Computed values

r2SCAN-L predicts that an intermetallic CoNi₂(0001) slab [P3̄m1, no. 164] (18.0 Å slab) has a net magnetic moment of 1.04 μB/atom.
DFT-PBEsol gives RuCo₂NiPtAl₅ [Amm2, no. 38] a volume of 12.4 Å³/atom.
PBEsol+D3(BJ) predicts that the (11-20) surface of BaZnAl2 [R-3m] (8.6 Å film) has a work function of 3.36 eV.
DFT-PBEsol predicts that a film with its surfaces parallel to the (110) planes of intermetallic IrCoAl₂ (around 10 Å in thickness) has a lattice constant a of 4.136 Å, a lattice constant b of 11.56 Å, a mean distance to the nearest neighbour of 2.463 Å and a height between the outermost atoms of 8.668 Å.
DFT (r2SCAN) predicts that Al at the W position (Al_W) in monoclinic nickel tungsten oxide (12.5% Al-doped) (remark: not the ground state) has a largest spin moment on one atom of 1.736 μB.
DFT (LDA) gives an Al₂NP(110) slab [Pmc2₁, no. 26] (9.0 Å slab) an electron affinity of 3.79 eV.
DFT (r2SCAN) gives a PbSn₂S₂Se(110) slab [Cmc2₁, no. 36] (5.7 Å slab) an electron affinity of 3.09 eV.
BEEF-vdW predicts that Si substituting for C (next to 2 W) in YWC2 [Pnma] (1 in 16) has a density of states within about 0.4 eV of the Fermi level of 0.327 states/eV per atom.
HSE06+D3(BJ) predicts that a freestanding sheet of HfTaSe₂Te₂ [P2/m, no. 10] (3-layer stack) has a theoretical band gap of 0.00 eV.
DFT (r2SCAN) gives Si at the C position (Si_C) (site 1 of 3) in Hf₅TiC₃N₃ [P3m1, no. 156] (substituted fraction x = 1/9) a density of states within about 0.4 eV of the Fermi level of 0.252 states/eV per atom.
DFT (r2SCAN) gives a neutral Co-on-Ga antisite in SrCo2Ga2 [I4/mmm] (25-atom cell, from the pure elements) a formation energy of 1.06 eV.
DFT (r2SCAN) predicts that Ni at the Co position (Ni_Co) in intermetallic Nb₂Cr₃Co [R3̄m, no. 166] (substituted fraction x = 1/4) (remark: doubtful: a missing or small moment may come from starting with too little spin, or none) has a substitution energy of -0.29 eV.
DFT (r2SCAN) predicts that intermetallic MnFe₇ [I4/mmm, no. 139] has a density of states within about 0.2 eV of the Fermi level of 0.704 states/eV per atom, a spin polarisation near the Fermi level of -65.19 % and a largest spin moment on one atom of 3.508 μB.
DFT (LDA) predicts that Bi at the Se position (Bi_Se) (site 1 of 5) in a sheet of NbW₄S₅Se₅ (substituted fraction x = 1/10) (remark: doubtful) has a work function of 5.35 eV.
MVS predicts that the (100) facet of Sr₂InAs₂ (strontium indium arsenide) [Cmc2₁, no. 36] (6.5 Å slab) has a density of states within about 0.2 eV of the Fermi level of 0.201 states/eV per atom.
B1WC gives a neutral Te-on-Be antisite in Be2Zn2STe3 [P-4m2] (32-atom cell) a theoretical widest gap near the Fermi level of 1.090 eV and a theoretical gap between filled and empty levels of 1.090 eV.